compound	symmetry	system	theory	remark	result
monoclinic hafnium dioxide	-	interstitial N atom, at the lowest point of the migration energy curve	GGA-PBEsol	not checked against measurements	algebraically smallest eigenvalue of P_ij, the elastic dipole tensor, in the +3 charge state with E_F at the valence-band edge (positive if the crystal expands) 2.1 eV; second-largest principal value of the elastic dipole tensor P_ij at q = +3 with the Fermi level at the valence band edge (positive sign for expansion) 9.5 eV; largest principal value of the elastic dipole tensor in charge state +3 with the Fermi level at the VBM (positive for lattice expansion) 16.8 eV
4H-carborundum	-	substitutional O impurity at the C site, most favourable atomic arrangement for each defect charge	r2SCAN meta-GGA	not checked against measurements	algebraically smallest eigenvalue of P_ij, the elastic dipole tensor, in the +1 charge state with E_F at the valence-band edge (positive if the crystal expands) -5.6 eV; second-largest principal value of the elastic dipole tensor P_ij at q = +1 with the Fermi level at the valence band edge (positive sign for expansion) -0.2 eV; largest principal value of the elastic dipole tensor in charge state +1 with the Fermi level at the VBM (positive for lattice expansion) 11.9 eV
β-Ga2O3	C2/m	S on O's site next to a vacancy of O, in the lowest form on its migration path	GGA-PBEsol	not checked against measurements	algebraically smallest eigenvalue of P_ij, the elastic dipole tensor, in the +2 charge state with E_F at the valence-band edge (positive if the crystal expands) 9.8 eV; second-largest principal value of the elastic dipole tensor P_ij at q = +2 with the Fermi level at the valence band edge (positive sign for expansion) 16.4 eV; largest principal value of the elastic dipole tensor in charge state +2 with the Fermi level at the VBM (positive for lattice expansion) 23.1 eV
wurtzite GaN	P63mc	vacancy of Ga, in its lowest form at each charge	r2SCAN meta-GGA	the spin is unsure; not checked against measurements	algebraically smallest eigenvalue of P_ij, the elastic dipole tensor, in the +1 charge state with E_F at the valence-band edge (positive if the crystal expands) 5.8 eV; second-largest principal value of the elastic dipole tensor P_ij at q = +1 with the Fermi level at the valence band edge (positive sign for expansion) 7.9 eV; largest principal value of the elastic dipole tensor in charge state +1 with the Fermi level at the VBM (positive for lattice expansion) 7.9 eV
cubic diamond (carbon)	-	nitrogen–vacancy centre, most favourable atomic arrangement for each defect charge	DD-r2SCAN	-	algebraically smallest eigenvalue of P_ij, the elastic dipole tensor, in the -1 charge state with E_F at the valence-band edge (positive if the crystal expands) -4.5 eV; second-largest principal value of the elastic dipole tensor P_ij at q = -1 with the Fermi level at the valence band edge (positive sign for expansion) -4.5 eV; largest principal value of the elastic dipole tensor in charge state -1 with the Fermi level at the VBM (positive for lattice expansion) 8.4 eV
diamond cubic Si	Fd-3m	Ga on Si's site next to a vacancy of Si, in the lowest form on its migration path	r2SCAN meta-GGA	this method missed its lab check	lowest principal elastic dipole moment at charge 0 (positive sign: defect expands the lattice) -10.3 eV; P_2 (q = 0), elastic dipole tensor eigenvalue with P_1 ≤ P_2 ≤ P_3 (positive for expansion) -4.6 eV; largest eigenvalue of the defect force-dipole tensor at charge 0 (positive when the defect expands the lattice) 2.0 eV
beta-trisilicon tetranitride	-	interstitial O atom, most favourable atomic arrangement for each defect charge	DD-r2SCAN	not checked against measurements	lowest principal elastic dipole moment at charge 0 (positive sign: defect expands the lattice) -1.6 eV; P_2 (q = 0), elastic dipole tensor eigenvalue with P_1 ≤ P_2 ≤ P_3 (positive for expansion) 5.9 eV; largest eigenvalue of the defect force-dipole tensor at charge 0 (positive when the defect expands the lattice) 8.2 eV
monoclinic zirconium oxide	P2_1/c	interstitial Mg atom, at the lowest point of the migration energy curve	r2SCAN meta-GGA	a rival form or path lies close; not checked against measurements	algebraically smallest eigenvalue of P_ij, the elastic dipole tensor, in the +2 charge state with E_F at the valence-band edge (positive if the crystal expands) -2.5 eV; second-largest principal value of the elastic dipole tensor P_ij at q = +2 with the Fermi level at the valence band edge (positive sign for expansion) 9.1 eV; largest principal value of the elastic dipole tensor in charge state +2 with the Fermi level at the VBM (positive for lattice expansion) 16.6 eV
alpha-Al2O3	R-3c	Li on Al's site, in its lowest form at each charge	r2SCAN meta-GGA	not checked against measurements	algebraically smallest eigenvalue of P_ij, the elastic dipole tensor, in the -2 charge state with E_F at the valence-band edge (positive if the crystal expands) -3.9 eV; second-largest principal value of the elastic dipole tensor P_ij at q = -2 with the Fermi level at the valence band edge (positive sign for expansion) 12.5 eV; largest principal value of the elastic dipole tensor in charge state -2 with the Fermi level at the VBM (positive for lattice expansion) 12.5 eV
wurtzite ZnO	P63mc	interstitial N, in its lowest form at each charge	r2SCAN meta-GGA	not checked against measurements	algebraically smallest eigenvalue of P_ij, the elastic dipole tensor, in the +1 charge state with E_F at the valence-band edge (positive if the crystal expands) 12.6 eV; second-largest principal value of the elastic dipole tensor P_ij at q = +1 with the Fermi level at the valence band edge (positive sign for expansion) 13.0 eV; largest principal value of the elastic dipole tensor in charge state +1 with the Fermi level at the VBM (positive for lattice expansion) 15.7 eV
indium gallium zinc oxide	P2/m	defect pair of a substitutional Sn impurity at the Ga site and a substitutional N impurity at the O site, ordered cation sublattice, most stable configuration taken separately for each charge state	r2SCAN meta-GGA	not checked against measurements	lowest principal elastic dipole moment at charge 0 (positive sign: defect expands the lattice) 8.3 eV; P_2 (q = 0), elastic dipole tensor eigenvalue with P_1 ≤ P_2 ≤ P_3 (positive for expansion) 9.5 eV; largest eigenvalue of the defect force-dipole tensor at charge 0 (positive when the defect expands the lattice) 11.6 eV
C54 TiSi2	Fddd	Zr on Ti's site	r2SCAN meta-GGA	not checked against measurements	lowest eigenvalue of the elastic dipole tensor (positive for lattice expansion) 6.5 eV; intermediate eigenvalue of the elastic dipole tensor (positive for lattice expansion) 8.3 eV; maximum eigenvalue of the elastic dipole tensor P_ij (positive = expansive) 8.8 eV
wurtzite AlN	P63mc	Ga on Al's site next to O on N's site, in its lowest form at each charge	HSE06 hybrid DFT	not checked against measurements	algebraically smallest eigenvalue of P_ij, the elastic dipole tensor, in the -1 charge state with E_F at the valence-band edge (positive if the crystal expands) 2.9 eV; second-largest principal value of the elastic dipole tensor P_ij at q = -1 with the Fermi level at the valence band edge (positive sign for expansion) 8.8 eV; largest principal value of the elastic dipole tensor in charge state -1 with the Fermi level at the VBM (positive for lattice expansion) 15.3 eV